DFT results

With rev-vdW-DF2, we obtain for the band of the Si-N stretch of NH2 bonded to Si (2 modes per cell) at the reacting site after the step N-H* + SiMe3(NMe2) → N-SiMe3* + HNMe2 on Si(100)-(2×1) with coadsorbed NH2 and H (one pair per dimer, all NH2 along one edge of the dimer row) (supercell cross-section 1.2 nm²) (remark: not checked against measurements; the product may have lower forms) an out-of-plane IR intensity per cell of 14 km/mol.

With r²SCAN, we obtain for Se on As's site next to a vacancy of As in zinc-blende GaAs (F-43m) (net spin 0 μB at charge 0 and 1 μB at charge -1) (remark: one charge is never the lowest (negative U); the same atoms are lower as another defect; it has rearranged away from the named sites; one vibration describes it poorly; from an extrapolated curve; such values missed their lab check) a Huang–Rhys factor S for relaxation in charge state 0 from the geometry of charge state -1 of 24.